First-principles data

r2SCAN on r2SCAN+rVV10 geometries run on dried a-SiO₂ slab with a free OH coverage of 1.4 nm⁻² and strained Si exposed at the surface, F atom (in C5HF6O2; bonded to C; one of 6 alike) of reacted hexafluoroacetylacetone (enol) (split into C5HF6O2 (on Si) and H (on O)), adsorbate coverage of 0.69 per nm² (remark: one small patch, and a learned potential made the glass; the surface is metastable, as it has a lower form; other products may be lower) finished: Bader charge of F (ground state) = -0.66 e, Bader charge of F (with the core hole, counting its charge) = 0.07 e, adsorbate's gain of Bader electrons with the core hole (which overstates the charge transfer) = 0.05, range of the initial-state F 1s shifts over the like atoms (highest less lowest) = 0.47 eV
LAK + Boltzmann transport with a constant relaxation time run on orthorhombic Ba₃Ge₅ (Cmcm, no. 63), r²SCAN geometry, b < a < c setting (remark: the same calculation in r2SCAN missed its lab check on Hall coefficients for a constant mean free path; a component's sign depends on the scattering that is assumed) finished: ordinary weak-field Hall coefficient at 295 K (negative if electron-like) (field along a) = 9.77 ×10⁻¹⁰ m³/C, ordinary weak-field Hall coefficient at 295 K (negative if electron-like) (field along b) = 7.42 ×10⁻¹⁰ m³/C, ordinary weak-field Hall coefficient at 295 K (negative if electron-like) (field along c) = 0.655 ×10⁻¹⁰ m³/C, ordinary weak-field Hall coefficient at 295 K (negative if electron-like) (averaged over directions) = 5.95 ×10⁻¹⁰ m³/C
r2SCAN+rVV10 run on calcium-doped wurtzite ZnO (8.33% of cation sites), film orientation (0001), +3% biaxial strain, Zn₄₄Ca₄O₄₈ simulation cell, one quasi-random structure finished: volume per cation site = 24.60 Å³, c/a ratio = 1.485, mean internal parameter u = 0.4034, mean in-plane stress (positive if tensile) = 5.2 GPa
LAK on r2SCAN geometries run on amorphous In-Ga-Zn-O (In:Ga:Zn = 1:3:2), Zn atom (bonded to 4 O; 3.32 Å from the defect) at an O vacancy (charge 0; the missing O was bonded to 1 In and 2 Ga; nearest metals Ga at 1.5 Å, Ga at 1.6 Å, In at 2.7 Å, Zn at 3.3 Å and In at 3.5 Å) (remark: such values missed their lab check; a learned potential made the glass) finished: quadrupole coupling C_Q of ⁶⁷Zn = 12.3 MHz